Simulation summary

Bi<sub>3</sub>SbSc<sub>6</sub>Te<sub>2</sub> [C2] by PET-OMat-S (machine-learned potential) => bulk modulus B<sub>0</sub> 58 GPa